Sn2Ge3C (P3m1) by MACE-MPA-0 (machine-learned potential) (remark: without LO-TO splitting) → highest zone-center phonon frequency 463 cm⁻¹
GaRu₄Ti₅ (P4/mmm) by PET-OMat-S (machine-learned potential) (remark: without LO-TO splitting) → highest zone-center phonon frequency 345 cm⁻¹
AgAuLa₂Mg₄ (Amm2) by PBEsol (remark: without LO-TO splitting) → highest zone-center phonon frequency 247 cm⁻¹
Ga₃FeNb₂ (P6₃/mmc) by PBEsol (remark: without LO-TO splitting) → highest zone-center phonon frequency 364 cm⁻¹
InGa4As5 (I-4m2) by PBEsol (remark: without LO-TO splitting) → highest zone-center phonon frequency 268 cm⁻¹
Sr2CuGa (R3m) by PET-MAD-S 1.6 (machine-learned potential) (remark: without LO-TO splitting) → highest zone-center phonon frequency 173 cm⁻¹
FeCr₂ (Fmmm) by SevenNet-0 (machine-learned potential) (remark: without LO-TO splitting) → highest zone-center phonon frequency 229 cm⁻¹
SrBaSbI (R3m) by PBEsol (remark: without LO-TO splitting) → highest zone-center phonon frequency 125 cm⁻¹